First-principles data

Compound  Space group  System  Method  Electron affinity χ [eV]
SnSi5C6  P31m  (10-10) slab, 14.3 Å film  PBE+D3(BJ)  4.12